ωB97M-V/SMD//B3LYP-D4 with no outer waters gives [Cu(S<sub>2</sub>O<sub>3</sub>)(H<sub>2</sub>O)<sub>3</sub>]⁻(aq) (roughly seesaw, singlet, ligand bound by 1 S; ligand, in any protonation state: thiosulfate) a Wiberg bond index between Cu and the ligand S atom of 0.36, a minimum copper–water Wiberg bond index of 0.05 and a largest Cu–water Wiberg bond order of 0.13.
r2SCAN+rVV10//rev-vdW-DF2 gives atomic P adsorbed on Si-terminated MnP-type RhSi(011) (axes b < a < c) (remark: the same calculation in rev-vdW-DF2 missed its lab check) a formation energy (reference species: PH<sub>3</sub>(g), H<sub>2</sub>(g)) of -0.96 eV.
RPBE predicts that a single Au adatom on Au(111) under 1.5% of biaxial tension (remark: not checked against measurements) has a ΔE<sub>hop</sub>, easy direction of 0.132 eV.
optB88-vdW//rev-vdW-DF2 gives EtCpH adsorbed on Ir(111) (EtCpH: 1-ethylcyclopentadiene) (remark: the same calculation in rev-vdW-DF2 missed its lab check) an adsorption energy E<sub>ads</sub> (negative = bound) of -2.46 eV and a formation energy (reference species: CH<sub>4</sub>(g), H<sub>2</sub>(g)) of 4.62 eV.
r²SCAN gives Al<sub>3</sub>Ni (Pnma) (remark: not checked against measurements) an unbound Schottky defect formation energy per f.u. of 5.63 eV, an energy to form two complementary antisites, unbound and far apart of 2.77 eV, a formation energy of an Al Frenkel pair (isolated vacancy and interstitial) of 3.89 eV and a formation energy of an Ni Frenkel pair (isolated vacancy and interstitial) of 2.29 eV.
DD-PBE0 gives Cl_O in amorphous Ga-Zn oxide (Ga:Zn = 1:5) (O site with d(O–Ga) = 1.82 Å and d(O–Zn) = 1.94, 2.07, 2.11 Å in the defect-free cell) (remark: a learned potential made the glass; not checked against measurements; one site in one model) a reaction energy for filling the oxygen vacancy with ½Cl<sub>2</sub> (charge state 0 → +1, Fermi level at the CBM, negative if favorable) of -0.54 eV and a reaction energy for filling the oxygen vacancy with ½Cl<sub>2</sub> (charge state +2 → +1, Fermi level at the CBM, negative if favorable) of -2.28 eV.
optB88-vdW//rev-vdW-DF2 predicts that cyclo[CH2CH2CH2CH2CH2] adsorbed on Al/Rh-terminated RhAl(110) (remark: the same calculation in rev-vdW-DF2 missed its lab check on binding energies) has a harmonic free energy of adsorption at 10 Pa and 200 °C of 0.53 eV, a harmonic free energy of adsorption at 10 Pa and 300 °C of 0.77 eV and a harmonic free energy of adsorption at 10 Pa and 400 °C of 1.02 eV.
r2SCAN+rVV10 gives an unsupported 6-cation-layer (100) slab cleaved from ferroelectric o-Hf<sub>0.5</sub>Zr<sub>0.5</sub>O<sub>2</sub> (Pca21) (clean 1×2 slab, polar axis along c, alternating Hf/Zr layers) (remark: not checked against measurements) a cation Bader charge averaged over cation layer 1 (layer 1 at the positive polar face) of 2.59 e, a cation Bader charge averaged over cation layer 2 (layer 1 at the positive polar face) of 2.66 e, a cation Bader charge averaged over cation layer 3 (layer 1 at the positive polar face) of 2.67 e, a cation Bader charge averaged over cation layer 4 (layer 1 at the positive polar face) of 2.67 e, a cation Bader charge averaged over cation layer 5 (layer 1 at the positive polar face) of 2.66 e and a cation Bader charge averaged over cation layer 6 (layer 1 at the positive polar face) of 2.59 e.
HSE06 + transition-state theory with a kT/h prefactor predicts that Si dangling bond back-bonded to two Si and one O near the Al<sub>2</sub>O<sub>3</sub>/Si(001) interface (0.6 Å into the Si from interface 1, the upper (001) face of Si against Al2O3, total charge 0, reaction: Si• + H2 → Si-H + H) (remark: one path at one site in one model; the released atom ends up bonded, not free; may include a change elsewhere in the stack; this method missed its lab check) has a log10 of the zero-point-energy-corrected forward reaction frequency in Hz (s⁻¹) at 125 °C of 3.2 and a log10 of the zero-point-energy-corrected forward reaction frequency in Hz (s⁻¹) at 400 °C of 7.4.
PBEsol gives wurtzite-type AlN with scandium on 16.7% of the cation sites, filling adjoining basal planes sequentially (stress-free Al<sub>40</sub>Sc<sub>8</sub>N<sub>48</sub> supercell, coherent polarization reversal via the layered hexagonal structure) (remark: not checked against measurements) an energy barrier to polarisation reversal, ΔE<sub>b</sub> of 128.2 meV per formula unit and an energy of the switched state relative to the initial state, with the dopant sites unchanged of -0.1 meV per formula unit.
vdW-DF2 predicts that Ge(OMe)4 adsorbed on bare Cu(111) (coverage 1.14 per nm², reacted: split into GeC3H9O3 (on Cu) and CH3O (on Cu), 1 Ge-O bond opened) (remark: the same calculation in r2SCAN+rVV10 missed its lab check; other products may be lower) has an E<sub>ads</sub> for reactive adsorption from the gas phase (negative if exothermic) of -1.40 eV.
r2SCAN+rVV10//rev-vdW-DF2 gives the reaction MoHF5* → MoF5* + H* on Mo(110) (remark: the same calculation in rev-vdW-DF2 missed its lab check; the barrier may be too low, as DFT didn't follow the whole path) an energy barrier for the surface reaction from the adsorbed initial state of 0.63 eV.